{"compound": "a-InGaZnO4 at a low density of 5.53 g/cm³", "system": "metal with a share of the trapped electrons at interstitial H (charge -1; with two electrons trapped on metals)", "method": "r²SCAN ΔSCF", "remark": "not checked against measurements; a learned potential made the glass; some sites may ionize in a larger cell; some sites aren't minima in HSE06; most sites include a lasting rearrangement of the glass; most sites are probably less stable than at charge +1", "In 3d binding energy shift scatter (1σ, 38 sites where the selected atom is In) [eV]": 0.27}
{"compound": "In-Ga-Zn oxide (amorphous, 5:1:3 metal atomic ratio)", "system": "nearest metal to an H on metal at an O vacancy holding one H (charge +1)", "method": "HSE06 ΔSCF on r²SCAN geometries", "remark": "not checked against measurements; a learned potential made the glass; some sites aren't minima in HSE06; some sites include a lasting rearrangement of the glass", "In 3d binding energy shift scatter (1σ, 6 sites where the selected atom is In) [eV]": 0.33}
{"compound": "In-Ga-Zn oxide (amorphous, 1:1:4 metal atomic ratio)", "system": "metal with a share of the trapped electrons at an O vacancy holding one H (charge -1; with two electrons trapped on metals)", "method": "LAK ΔSCF on r²SCAN geometries", "remark": "not checked against measurements; a learned potential made the glass; most sites may ionize in a larger cell; some sites include a lasting rearrangement of the glass; most sites are probably less stable than at charge +1", "In 3d binding energy shift scatter (1σ, 8 sites where the selected atom is In) [eV]": 0.30, "Zn 2p binding energy shift scatter (1σ, 10 sites where the selected atom is Zn) [eV]": 0.23}
{"compound": "In-Ga-Zn oxide (amorphous, 4:1:1 metal atomic ratio)", "system": "nearest metal to an H on metal at an O vacancy holding one H (charge +1)", "method": "HSE06 ΔSCF on r²SCAN geometries", "remark": "not checked against measurements; a learned potential made the glass; some sites include a lasting rearrangement of the glass", "In 3d binding energy shift scatter (1σ, 8 sites where the selected atom is In) [eV]": 0.20}
{"compound": "In-Ga-Zn oxide (amorphous, 1:4:1 metal atomic ratio)", "system": "metal with a share of the trapped electrons at an O vacancy holding one H (charge -1; with two electrons trapped on metals)", "method": "LAK ΔSCF on r²SCAN geometries", "remark": "not checked against measurements; a learned potential made the glass; some sites include a lasting rearrangement of the glass; most sites are probably less stable than at charge +1", "In 3d binding energy shift scatter (1σ, 4 sites where the selected atom is In) [eV]": 0.39}
{"compound": "In-Ga-Zn oxide (amorphous, 2:1:1 metal atomic ratio)", "system": "metal atom (of those within 4 Å) whose 1s level changes most at interstitial H (charge +1)", "method": "LAK ΔSCF on r²SCAN geometries", "remark": "not checked against measurements; a learned potential made the glass; some sites include a lasting rearrangement of the glass", "In 3d binding energy shift scatter (1σ, 17 sites where the selected atom is In) [eV]": 0.32}
{"compound": "In-Ga-Zn oxide (amorphous, 5:1:6 metal atomic ratio)", "system": "metal with a share of the trapped electrons at an O vacancy holding one H (charge -1; with two electrons trapped on metals)", "method": "LAK ΔSCF on r²SCAN geometries", "remark": "not checked against measurements; a learned potential made the glass; most sites may ionize in a larger cell; some sites aren't minima in HSE06; some sites include a lasting rearrangement of the glass; most sites are probably less stable than at charge +1", "In 3d binding energy shift scatter (1σ, 14 sites where the selected atom is In) [eV]": 0.23}
{"compound": "amorphous In-Ga-O with In:Ga = 1:2", "system": "metal with a share of the trapped electrons at an O vacancy holding one H (charge -1; with two electrons trapped on metals)", "method": "LAK ΔSCF on r²SCAN geometries", "remark": "not checked against measurements; a learned potential made the glass; some sites may ionize in a larger cell; most sites are probably less stable than at charge +1", "In 3d binding energy shift scatter (1σ, 8 sites where the selected atom is In) [eV]": 0.42}
{"compound": "In-Ga-Zn oxide (amorphous, 2:1:2 metal atomic ratio)", "system": "metal atom (of those within 4 Å) whose 1s level changes most at an O vacancy (charge +2)", "method": "HSE06 ΔSCF on r²SCAN geometries", "remark": "not checked against measurements; a learned potential made the glass; some sites include a lasting rearrangement of the glass", "In 3d binding energy shift scatter (1σ, 9 sites where the selected atom is In) [eV]": 0.25, "Zn 2p binding energy shift scatter (1σ, 5 sites where the selected atom is Zn) [eV]": 0.58}